{"compound": "HfTa2W3", "space_group": "No. 35", "system": "with the lattice vectors of TiTa2W3", "method": "HSE06", "density of states within about 0.2 eV of the Fermi level [states/eV per atom]": 0.700}
{"compound": "Ag2CuSbTe4", "space_group": "No. 121", "system": "under uniaxial strain of -1% in the [100] direction", "method": "PBEsol", "density of states within about 0.2 eV of the Fermi level [states/eV per atom]": 0.450, "energy relative to the unstrained cell [meV/atom]": 0.224, "uniaxial stress, positive in tension [GPa]": -0.226}
{"compound": "NbPt2", "space_group": "Immm", "system": "+3% shear strain between [100] and [001]", "method": "BLYP", "density of states within about 0.2 eV of the Fermi level [states/eV per atom]": 0.641, "mean Fermi velocity [10⁵ m/s]": 5.567, "energy relative to the unstrained cell [meV/atom]": 2.966, "shear stress [GPa]": 1.846}
{"compound": "BeCdSSe", "space_group": "No. 26", "method": "LDA", "hole mass (harmonic mean over directions) [m_e]": 0.407}
{"compound": "HfAsSb", "space_group": "P4/nmm", "method": "PBEsol", "remark": "without LO-TO splitting", "top optical phonon [cm-1]": 220}
{"compound": "LaTiNO2", "space_group": "No. 24", "method": "AM05", "volume [Å³/atom]": 12.1}
{"compound": "PbSn4Se5", "space_group": "No. 166", "method": "PBEsol", "elastic constant C44 [GPa]": 50.67, "Poisson's ratio (Hill average)": 0.259, "longitudinal speed of sound in a polycrystal [km/s]": 3.823, "transverse speed of sound in a polycrystal [km/s]": 2.182, "elastic Debye temperature [K]": 241.5}
{"compound": "Co2Si3Ge", "space_group": "Pn-3m", "method": "PET-OMAD-S (machine-learned potential)", "volume [Å³/atom]": 12.9}
{"compound": "Li4RaSb2", "space_group": "No. 166", "system": "(0001) in-plane biaxial strain of -1%", "method": "revTPSS", "energy relative to the unstrained cell [meV/atom]": 1.245, "mean in-plane stress, positive in tension [GPa]": -0.787}
{"compound": "La2YO3", "space_group": "No. 164", "method": "HSE06", "lowest optical phonon at the zone centre (negative if imaginary) [cm⁻¹]": 104.7}
{"compound": "Si2CSn", "space_group": "No. 42", "method": "r²SCAN", "lattice constant a [Å]": 3.677, "lattice constant b [Å]": 8.951, "lattice constant c [Å]": 9.069, "density [g/cm³]": 4.159, "mean distance to the nearest neighbour [Å]": 1.994, "shortest distance from Si to its first shell of neighbours [Å]": 1.918}
{"compound": "B3 beryllium sulphide", "system": "(110) in-plane biaxial strain of -1.5%", "method": "SevenNet-0+D3(BJ) (machine-learned potential)", "energy relative to the unstrained cell [meV/atom]": 3.847, "mean in-plane stress, positive in tension [GPa]": -2.948}